Simulation summary

Within r2SCAN+rVV10, InAl4BP6 (space group Cm) is found to have a median energy of optical transitions of 5.090 eV.
NaAu₃ZrSe₂S₂ (space group No. 35) (on the lattice of NaAg3ZrSe2S2) was studied in vdW-DF-cx, where its computed E_g (direct) equals 0.498 eV.